Computed values

Calculations on Hf substituting for Ti in NiAs-type TiSe (P63/mmc) (1 in 18) with PET-OMat-S (machine-learned potential) yield a substitution energy E_sub of 0.22 eV.
Calculations on gallium incorporated on the lead sublattice in PbB4O7 (Pmn21, No. 31) (1/4 substitution) with DFT-PBEsol yield a substitution energy E_sub of 1.58 eV.
With PET-OMat-S (machine-learned potential), we obtain for chromium incorporated on the molybdenum sublattice in Chevrel-phase Mo3S4 (1/12 substitution) a substitution energy E_sub of 0.22 eV.
With hybrid DFT (HSE06), we obtain for Y substituting for Sc (13-fold site) in Sc4HfRu (P4/mmm) (1 in 16) a substitution energy E_sub of 0.54 eV.
With PBEsol+SOC, we obtain for lanthanum incorporated on the uranium sublattice in AlB2-type UB2 (1/12 substitution) a substitution energy E_sub of 1.98 eV.
Calculations on gold incorporated on the silver sublattice (7-fold site) in LaAg8Te6 (lanthanum silver telluride) (R-3, No. 148) (1/16 substitution) with mBEEF (remark: doubtful: it includes the strain energy of another functional's geometry) yield a substitution energy E_sub of 0.09 eV.
Calculations on Y substituting for Mo in 3R-MoS2 (R3m) (1 in 12) with r2SCAN+D3(BJ) yield a substitution energy E_sub of 0.51 eV.
With DFT-PBEsol, we obtain for gold incorporated on the tin sublattice in Ru-Sn compound RuSn2 (I4/mcm, No. 140) (1/16 substitution) a substitution energy E_sub of 0.93 eV.
Calculations on Se substituting for O (next to 2 Ca and 2 Sn) in CaSnO3 (Pnma) (1 in 24) with hybrid DFT (HSE06) yield a substitution energy E_sub of 4.80 eV.
Calculations on Rb substituting for K in KCdCO3F (P-6c2) (1 in 6) with DFT (LDA) (remark: doubtful: it includes the strain energy of another functional's geometry) yield a substitution energy E_sub of 0.00 eV.
With DFT (r2SCAN), we obtain for Bi substituting for Fe in FeGa3 (P42/mnm) (1 in 8) (remark: doubtful) a substitution energy E_sub of 4.58 eV.
With hybrid DFT (HSE06), we obtain for cadmium incorporated on the cobalt sublattice in L10 CoPt (P4/mmm, No. 123) (1/16 substitution) (remark: doubtful: it includes the strain energy of another functional's geometry) a substitution energy E_sub of 0.01 eV.
With r2SCAN+rVV10, we obtain for manganese incorporated on the titanium sublattice in Ti-Ta-Cr compound TiTaCr4 (F-43m, No. 216) (1/4 substitution) a substitution energy E_sub of 1.00 eV.
Calculations on germanium incorporated on the silicon sublattice in SrRhCoSi2 (strontium rhodium cobalt silicide) (I-4m2, No. 119) (1/10 substitution) with DFT (r2SCAN) yield a substitution energy E_sub of 0.28 eV.
With r2SCAN+SOC, we obtain for antimony incorporated on the iridium sublattice in Ir-Sn compound IrSn (P-3m1, No. 164) (1/18 substitution) (remark: doubtful: it includes the strain energy of another functional's geometry) a substitution energy E_sub of 1.55 eV.
With SevenNet-l3i5 (machine-learned potential), we obtain for palladium incorporated on the rhodium sublattice in Mg-Rh-Ag compound Mg5RhAg (P4/mmm, No. 123) (1/4 substitution) a substitution energy E_sub of -0.27 eV.
Calculations on Zn substituting for Ta in TaB2 (P-3m1) (1 in 18) with MACE-MPA-0 (machine-learned potential) yield a substitution energy E_sub of 2.90 eV.
Calculations on Cd substituting for Al in AgAlSe2 (P42/m) (1 in 8) with hybrid DFT (HSE06) (remark: doubtful: it includes the strain energy of another functional's geometry) yield a substitution energy E_sub of 2.86 eV.
With MACE-MPA-0 (machine-learned potential), we obtain for zirconium incorporated on the lanthanum sublattice in Ba2LaTaO6 (barium lanthanum tantalum oxide) (R-3, No. 148) (1/4 substitution) a substitution energy E_sub of 0.36 eV.
Calculations on manganese incorporated on the chromium sublattice in Cr2Hf2C3 (chromium hafnium carbide) (P-1, No. 2) (1/10 substitution) with hybrid DFT (HSE06) (remark: doubtful) yield a substitution energy E_sub of -3.00 eV.
Calculations on hafnium incorporated on the tantalum sublattice in Ba2TiTaO6 (barium titanium tantalum oxide) (Fm-3m, No. 225) (1/4 substitution) with WC (remark: doubtful: it includes the strain energy of another functional's geometry) yield a substitution energy E_sub of -1.80 eV.
Calculations on tin incorporated on the indium sublattice in La-Pd-In-Al compound La2Pd4InAl (P-3m1, No. 164) (1/4 substitution) with DFT (r2SCAN) yield a substitution energy E_sub of -0.10 eV.
With MACE-MPA-0 (machine-learned potential), we obtain for arsenic incorporated on the silicon sublattice in Sn3Ge8Si (P3m1, No. 156) (1/4 substitution) a substitution energy E_sub of -0.04 eV.
Calculations on phosphorus incorporated on the nitrogen sublattice in AgBC4N4 (P-43m, No. 215) (1/16 substitution) with SCAN+rVV10 (remark: doubtful: it includes the strain energy of another functional's geometry) yield a substitution energy E_sub of 1.60 eV.
With r2SCAN+D3(BJ)-ATM, we obtain for tellurium incorporated on the arsenic sublattice (next to 1 Al and 3 Ga) in Ga2Al2AsSb3 (Pm, No. 6) (1/4 substitution) (remark: doubtful) a substitution energy E_sub of 0.80 eV.
Calculations on nitrogen incorporated on the sulfur sublattice (site 1 of 2) in Hf3ZrS2Se6 (P3m1, No. 156) (1/8 substitution) with HSE06+D3(BJ) (remark: doubtful: it includes the strain energy of another functional's geometry) yield a substitution energy E_sub of 2.14 eV.
Calculations on zirconium incorporated on the tungsten sublattice in WMoGe2Si2 (Amm2, No. 38) (1/6 substitution) with DFT (r2SCAN) yield a substitution energy E_sub of -0.20 eV.
With DFT (r2SCAN), we obtain for nickel incorporated on the cobalt sublattice in Mg-Fe-Co compound Mg2FeCo3 (R-3m, No. 166) (1/12 substitution) (remark: doubtful: it includes the strain energy of another functional's geometry) a substitution energy E_sub of -0.10 eV.
Calculations on manganese incorporated on the molybdenum sublattice in WMoSi2 (tungsten molybdenum silicide) (P4mm, No. 99) (1/8 substitution) with r2SCAN+rVV10 yield a substitution energy E_sub of 0.88 eV.
Calculations on tungsten incorporated on the molybdenum sublattice in MoN (molybdenum nitride) (P3m1, No. 156) (1/18 substitution) with MACE-MPA-0 (machine-learned potential) yield a substitution energy E_sub of 0.26 eV.
Calculations on Cu substituting for Pd in Ti6PdAu (Pm-3) (1 in 4) with DFT (LDA) (remark: doubtful: it includes the strain energy of another functional's geometry) yield a substitution energy E_sub of 1.24 eV.
With r2SCAN+rVV10, we obtain for Au substituting for Pt in Mg2LaPt2 (I4/mmm) (1 in 10) a substitution energy E_sub of 0.64 eV.